Computed values

Compound & Symmetry & Case & Theory & Median free path (heat carriers) [nm] & Median speed (heat carriers) [km/s] & Median lifetime (heat carriers) [ps] \\
\hline
AgLaSrSe$_{3}$ & #62 & 300 K & r²SCAN+rVV10 & 18 & 1.7 & 9.9 \\
FeSr$_{3}$N$_{3}$ & #176 & 300 K & DFT-r2SCAN & 47 & 2.7 & 15 \\